Calculations on orthorhombic La1 Pt1 (Cmcm) (r2SCAN cell and atomic positions, with b > c > a) with r2SCAN + Boltzmann transport with a constant mean free path (remark: not checked against measurements) yield a transverse orbital magnetoresistance Δρ/ρ (averaged over three axes, with field times mean free path at 100 T nm) of 1.5 %, a transverse orbital magnetoresistance Δρ/ρ (averaged over three axes, with field times mean free path at 1000 T nm) of 31 %, a longitudinal orbital magnetoresistance Δρ/ρ (averaged over three axes, with field times mean free path at 100 T nm) of 0.75 % and a longitudinal orbital magnetoresistance Δρ/ρ (averaged over three axes, with field times mean free path at 1000 T nm) of 16 %.

With r2SCAN, we obtain for an O atom (bonded to 1 In and 3 Zn; to 1 In and 2 Zn without the defect; 3.19 Å from the defect) at interstitial H (charge -1; as a hydroxyl; nearest metals Zn at 2.3 Å, Zn at 2.5 Å, Zn at 2.6 Å, In at 2.9 Å and Zn at 2.9 Å) in amorphous multicomponent oxide with In, Ga and Zn cations in a mole ratio of 1:1:2 (remark: not checked against measurements; a learned potential made the glass; it may ionize in a larger cell; metals trap two of the electrons, and in HSE06 such forms are almost never as stable as charge +1; includes a lasting rearrangement of the glass; without the cell's charged background, about 0.2 eV higher per unit of positive charge; with the core hole its sign may differ) an initial-state O 1s binding-energy shift (relative to its element's mean in the defect-free film) of 0.23 eV and an initial-state O 1s binding-energy shift (relative to the same atom without the defect) of 0.79 eV.

Calculations on a free-standing 0.42 nm diameter [111] nanowire of Mo3Si (Pm-3n) (8 atoms per repeat, as Mo6Si2) with PBEsol on rescaled r2SCAN geometries (remark: not checked against measurements; partly reconstructed from the ideal cut) yield an excess energy over the bulk crystal (0 K) of 2.557 eV/atom and an excess energy per nominal surface area (0 K) of 2.97 J/m².

With r2SCAN ΔSCF on r2SCAN+rVV10 geometries, we obtain for an Al atom (bonded to 3 C, and to O of the surface) of intact adsorbed AlMe3 on hydroxylated (0001) surface of α-Al$_2$O$_3$ with a bridging OH density of 15.3 nm⁻² (at a coverage of 0.73/nm²) (remark: not checked against measurements) a core-level Al 2p3/2 binding-energy shift (relative to Al bonded to 3 C in gaseous AlMe3) of -2.46 eV, an initial-state part of the Al 2p3/2 shift (relative to Al bonded to 3 C in gaseous AlMe3) of -1.33 eV and a final-state (screening) part of the Al 2p3/2 shift (relative to Al bonded to 3 C in gaseous AlMe3) of -1.13 eV.

Calculations on the formation of [Rh(SiH$_2$Cl)(acac)Cl] from [Rh(acac)] and SiH$_2$Cl$_2$ by gas-phase oxidative addition (acac: acetylacetonate) with ωB97X-D3(BJ) yield a Si-Cl distance (reacting bond in the second reactant) of 2.04 Å, a Si-Cl Mayer bond order (reacting bond in the second reactant) of 1.18 and a Hirshfeld charge on the Si in the second reactant of 0.35 e.

Calculations on an extra Ca atom in organosilicate glass (SiCOH) with one methyl group to three Si (charge +2, mean over cells' lowest sites) with r2SCAN (remark: this method missed its lab check; the glass is a bond-switching model) yield a distance from Ca to its nearest atom of 2.39 Å.

With r2SCAN ΔSCF on r2SCAN+rVV10 geometries, we obtain for a C atom (bonded to 2 N, and to Ti of the surface) of intact adsorbed 1,3-dimethylimidazol-2-ylidene on bare TiN(100) surface (at a coverage of 0.86/nm²) (remark: not checked against measurements; the hole is probably overscreened in this small cell) a core-level C 1s binding-energy shift (relative to C bonded to 2 N in gaseous IMe, after adding the adsorbate-free surface's work function) of -1.54 eV and a final-state (screening) part of the C 1s shift (relative to C bonded to 2 N in gaseous IMe, after adding the adsorbate-free surface's work function) of -3.23 eV.

Calculations on F⁺ fragment ion production via e⁻ + PF$_2$ → PF + F⁺ + 2e⁻ in the gas phase with PBE0-D3(BJ)//ωB97X-D3(BJ) (remark: not checked against measurements) yield a thermochemical threshold energy at 0 K of 22.46 eV.

With one-shot HSE06 on r2SCAN+rVV10 orbitals and geometries, we obtain for a free-standing (001) film of 6 cation layers cut from monoclinic (P21/c) HfO2 (2×1 cell, bare, doped with 1 Ti for Hf per 53 Å² cell, dopants in the middle layers) (remark: not checked against measurements) a solution energy (taking up rutile TiO2 and giving off monoclinic HfO2) of 0.328 eV per Ti.

Calculations on (cyclopentadienyl)tris(dimethylamido)hafnium adsorbed on a full inhibitor layer of HCOOH (bound by HCOOH + OH* → CHO2* + H2O; 6.7 per nm²) on OH-terminated amorphous HfO$_2$ (6.7 OH nm⁻²) (lateral cell area: 1.19 nm²) with HSE06-D3(BJ)//r2SCAN+rVV10 (remark: not checked against measurements; one patch of a glass that a learned potential made) yield a molecular adsorption energy (negative if bound) of -1.14 eV.

With HSE06 ΔSCF, we obtain for a Hf atom (bonded to 5 O at 2.03 to 2.31 Å; 2.1 Å from the defect's centre; 2.8 Å into the amorphous HfO2 from the interface) at an O vacancy (charge -1; spin moment 1 μB; 1.7 Å into the amorphous HfO2 from the interface) in a stack of amorphous HfO2 on amorphous Al2O3 (remark: atoms' shifts narrowly missed their lab check; one small model of the interface; the mean of any spin-split line; includes a wider rearrangement of the stack; the frozen core made Hf's shifts 21% too large in test molecules) a core-level Hf 4f binding-energy shift (relative to the mean line inside the amorphous HfO2 without the defect) of -1.25 eV.

With r2SCAN-D4//ωB97X-D3(BJ), we obtain for the gas-phase dissociative electron attachment e⁻ + PH2Ph → PH2⁻ + Ph (remark: not checked against measurements) a thermochemical threshold energy at 0 K of 2.07 eV.

With r2SCAN, we obtain for an interstitial Zn atom in zinc-blende Si$_{0.5}$Ge$_{0.5}$ (F$\bar{4}$3m) (chemically ordered alloy, total spin moment of 0 μ_B in the +2 charge state and 1 μ_B in the +1 charge state) (remark: one charge would lose its carrier to a band; such barriers missed their lab check, and real ones can be far lower) a classical capture barrier from the configuration-coordinate curves (hole capture at charge +1) of 0.32 eV and a Marcus capture barrier (hole capture at charge +1) of 0.28 eV.

Calculations on Ru (P63/mmc) (in biaxial tension in (0001), equal strains in the plane, free along its normal) with r2SCAN (remark: not checked against measurements) yield an ideal biaxial strength (first peak of the true stress) of 36.2 GPa, an engineering biaxial strain at the peak stress of 12 % and a ratio of the ideal strength to the biaxial modulus of 0.052.

Calculations on F at the O position in zircon-type HfSiO$_4$ (charge +1, atom: O with 1 Si at 1.59 Å and 2 Hf at 2.17 to 2.26 Å, 2.4 Å from the defect) with r2SCAN ΔSCF (remark: such values missed their lab check) yield a core-level O 1s binding-energy shift (relative to the perfect crystal) of 0.87 eV, an initial-state part of the O 1s shift (relative to the perfect crystal) of 0.75 eV and a final-state (screening) part of the O 1s shift (relative to the perfect crystal) of 0.12 eV.

Calculations on a pair of neutral Pd atoms in vacuum (lowest state identified, atoms colliding head-on, vs. initial relative kinetic energy) with scalar-relativistic CCSD(T) (remark: not checked against measurements) yield a distance of closest approach (at 1 eV) of 1.994 Å, a distance of closest approach (at 3 eV) of 1.859 Å, a distance of closest approach (at 10 eV) of 1.654 Å, a distance of closest approach (at 30 eV) of 1.435 Å, a distance of closest approach (at 100 eV) of 1.170 Å and a distance of closest approach (at 300 eV) of 0.927 Å.